Simulation summary

Compound  Symmetry  Theory  Remark  Intrinsic Seebeck coefficient at 600 K [uV/K]  Intrinsic Seebeck coefficient at 900 K [uV/K]
Al3BC  #194  r²SCAN with spin–orbit coupling  The undoped crystal's own electrons and holes change the coefficient by 10 μV/K or more up to 10¹⁸ per cm³ at 600 K and up to 10¹⁹ at 900 K, and the second set's often at heavier doping and lower temperature too. Those values hang on the gap, and on giving electrons and holes the same relaxation time. r2SCAN usually makes a gap too narrow. HSE06 gives these bands a gap of 0.99 eV  -222  -155